Simulation summary

Mn2CuAl (space group P4/mmm), (102) surface
functional: r2SCAN meta-GGA
E_surf: 1.47 J m-2

RbCuHfS3 (space group Cmcm)
functional: r2SCAN meta-GGA
bulk modulus: 45 GPa